The reaction O-H* + Si2H6 → O-SiH2(SiH3)* + H2 (first ligand exchange) on amorphous SiO2 with 4.1 OH per nm² (1.45 nm² cell) was studied in transition-state theory on HSE06-D3(BJ)//r2SCAN+rVV10 with a CCSD(T) cluster correction (remark: r2SCAN+rVV10 missed its lab check on barriers; one patch of a glass that a learned potential made), where its base-10 logarithm of the forward reaction rate (s⁻¹ per vacant site) for the gaseous reactant at 1 Torr and 100 °C equals -15.5, its base-10 logarithm of the forward reaction rate (s⁻¹ per vacant site) for the gaseous reactant at 1 Torr and 200 °C equals -12.1, its base-10 logarithm of the forward reaction rate (s⁻¹ per vacant site) for the gaseous reactant at 1 Torr and 300 °C equals -9.9, its base-10 logarithm of the forward reaction rate (s⁻¹ per vacant site) for the gaseous reactant at 1 Torr and 400 °C equals -8.3, its base-10 log of the elementary-step rate constant, in s⁻¹, from the adsorbed initial state at 100 °C equals -12.8 and its base-10 log of the elementary-step rate constant, in s⁻¹, from the adsorbed initial state at 200 °C equals -7.9.